According to r2SCAN+rVV10, a free-standing (110) slab of monoclinic (P21/c) Hf0.5Zr0.5O2 with 8 cation layers (1 NH3 adsorbed on each side of the slab per 38 Å² cell, alternating Hf and Zr cation planes) (remark: not checked against measurements; sensitive to the arrangement of H) has an average cation Bader charge in cation layer 7 (counted from the surface with the higher vacuum level) of 2.65 e and an average cation Bader charge in cation layer 8 (counted from the surface with the higher vacuum level) of 2.59 e.